Calculated properties

D022 titanium trialuminide, -0.8% uniaxial strain along [001] by LDA (remark: without LO-TO splitting) => highest Γ-point phonon frequency 357 cm^-1
wurtzite boron monophosphide, +2.4% biaxial strain in the (11-20) plane by PBEsol => hole eff. mass (directional harmonic avg.) 0.360 m0, arithmetic mean of the Voigt and Reuss shear moduli 154.2 GPa, aggregate Young's modulus Y (VRH) 340.2 GPa, strain-induced change in total energy 17.99 meV/atom, mean in-plane stress σ_∥ (positive = tensile) 10.02 GPa; vs experimental value: unstrained BP (F-43m): shear modulus = 136 GPa, Young's modulus = 324 GPa